{"compound": "Sc4AsSe3", "space_group": "I4/mmm", "method": "PET-OMat-S (machine-learned potential)", "remark": "without LO-TO splitting", "highest zone-center phonon frequency [cm⁻¹]": 248}
{"compound": "V6TeSe", "space_group": "Pm-3", "method": "HSEsol", "remark": "doubtful: it includes the strain energy of another functional's geometry", "energy of mixing from V3Te and V3Se in the Pm-3n structure [meV/atom]": 25.46}
{"compound": "(10-10)-oriented MgCu2 surface", "space_group": "P6_3/mmc", "system": "4.3 Å film", "method": "r²SCAN+D3(BJ)-ATM", "work function [eV]": 3.8}
{"compound": "Ge5Si3", "space_group": "Pm", "system": "V_Si^{0} (site 2 of 3), 32-atom cell, Ge-rich", "method": "LDA", "formation energy [eV]": 2.8}
{"compound": "TiRu4Al3", "space_group": "I4/mmm", "system": "V_Al^{0} (site 1 of 2), 32-atom cell", "method": "r²SCAN", "density of states within about 0.4 eV of the Fermi level [states/eV per atom]": 0.769}
{"compound": "(100)-oriented ZrIrSi surface", "space_group": "Pnma", "system": "9.8 Å film", "method": "HSE06", "work function [eV]": 4.9}
{"compound": "Nb2Mo2S7Se", "space_group": "Pm", "system": "V_S^{0} (site 1 of 7), 24-atom cell, from the pure elements", "method": "rVV10", "formation energy [eV]": 3.0}
{"compound": "Ca2AlGeP", "space_group": "P2_1/m", "system": "V_Al^{0}, 30-atom cell, from the pure elements", "method": "r²SCAN", "formation energy [eV]": 2.0}